Simulation summary

[r²SCAN+rVV10 shifted to the HSE06 gap] KMgAuTe2 in Cmme: computed onset–gap separation (E_onset − E_gap) = 0.31 eV, direct absorption onset at α = 10 μm⁻¹ = 3.37 eV, absorption coefficient at 589 nm from direct transitions = 0.00 per μm, photovoltaic efficiency limit of a 0.5 μm film from direct optical transitions = 4.7 %
[r²SCAN] BaSr2Np3N8 in R3m, Np-237 Moessbauer spectrometry: δIS (Np, rel. to NpAl2) = -45 mm/s
[r²SCAN+rVV10] NaPb2InI6 in R3: modulus of the indium nuclear quadrupole coupling e²Qq/h = 20.0 MHz, max. NQR freq. (In) = 3.34 MHz
[r²SCAN] Sr2Zn3InAl4 in P-4m2: interband ε2 at 3 eV = 19, interband ε2 at 5 eV = 4.7
[r²SCAN] Y4PtAsS2 in P2/m: λ_dip (reflectance) = 650 nm, R at the reflectance dip = 21 %
[r²SCAN] Ag2MgAlS4 in I-4: enthalpy of formation = -0.81 eV atom⁻¹
[r²SCAN] CuIn2S4 in I-4: enthalpy of formation = -0.54 eV atom⁻¹
[r²SCAN+rVV10] RbMgBrCl2 in P4/mmm: electron DOS mass mde = 0.36 m_0, Nc at room temperature = 5.4e+18 cm⁻³, energy difference between the first and second conduction bands = 1.33 eV, hole eff. mass = 1.6 m_0, hole density-of-states effective mass = 3.6 m_0, effective density of states in the valence band at room temperature = 1.7e+20 cm⁻³
[HSE] Rb3PaU3S8 in R-3m: computed lowest direct bandgap = 0.40 eV
[r²SCAN] Mg2HfNb3N6 in C2/m: interband ε2 at 0.5 eV = 9.0, interband ε2 at 0.75 eV = 33, interband ε2 at 1 eV = 25, interband ε2 at 1.25 eV = 22, interband ε2 at 1.5 eV = 19, interband ε2 at 2 eV = 8.4
[r²SCAN] NiSnSe in Pca21: selenium electric field gradient (Vzz) = 2.35 ×10²¹ V/m², ηQ(Se) = 0.29
[r²SCAN+rVV10] NbP4S10Cl5 in P-1: ΔE(VB1–VB2) = 0.00 eV